DFT results

PBE predicts that InGaAlAs3 in Imm2 (remark: doubtful: the gap is so narrow that the bands may be inverted) has a mean electron mass of 0.03 electron masses.
PBE+D3(BJ) gives 2H-PbI₂ in P-3m1 a mean electron mass of 0.32 electron masses.
r2SCAN predicts that MoWTe₄ in Cm (remark: doubtful) has a mean electron mass of 0.46 electron masses.
LDA gives As₄P₃Br₃ in Cm a mean electron mass of 0.29 electron masses.
LDA predicts that spinel In₂ZnO₄ in Fd-3m has a mean electron mass of 0.19 electron masses.
optB88-vdW predicts that Cd₂Y₂RbCsN₄ in P222 has a mean electron mass of 0.29 electron masses.
PBE+D3(BJ) predicts that Hf₃S₅Se in Cm (remark: doubtful) has a mean electron mass of 0.54 electron masses.
PBEsol gives rhombohedral AlLaO₃ a mean electron mass of 0.87 electron masses.
MS2 predicts that a sheet of GaS in P6₃mc (2 layers) has a mean electron mass of 0.52 electron masses.
PBEsol gives Cs2MnH5F in I4mm a mean electron mass of 2.94 electron masses.
non-SCC DFTB+LJ (tight binding) predicts that a sheet of 3R-MoS₂ in R3m (1 layer) has a mean electron mass of 0.61 electron masses.
PBE gives K₃CsBr₄ in Im-3m a mean electron mass of 0.35 electron masses.
rev-vdW-DF2 predicts that a sheet of SnGeSSe in Pmc21 (2 layers) has a mean electron mass of 0.48 electron masses.
PBE gives GaAlIn₄P₄As₂ in Cm a mean electron mass of 0.04 electron masses.
rSCAN predicts that CaPbS2 in R-3m has a mean electron mass of 0.30 electron masses.
PBE gives Sn₄SrBa₃O₁₂ in P-42m a mean electron mass of 0.26 electron masses.
LDA predicts that CaCdMgO₃ in C2/m has a mean electron mass of 0.31 electron masses.
PBE+D3(BJ) predicts that a sheet of ZnMgCl₄ in P2/m (2 layers) has a mean electron mass of 0.45 electron masses.
PBEsol gives AlLi₂BS₄ in I-4 a mean electron mass of 0.44 electron masses.
rev-vdW-DF2 gives PbC₂O₄ in P-1 a mean electron mass of 1.81 electron masses.
LDA gives ScSbSe₂Te in R3m (remark: doubtful: the gap is so narrow that the bands may be inverted) a mean electron mass of 0.86 electron masses.
PBEsol gives AlGa₃P₃Sb in Pmm2 (remark: doubtful) a mean electron mass of 0.17 electron masses.
PBE predicts that Zn₂KRbF₆ in Fm-3m has a mean electron mass of 0.43 electron masses.
PBE predicts that Si₅C₇ in P1 has a mean electron mass of 0.54 electron masses.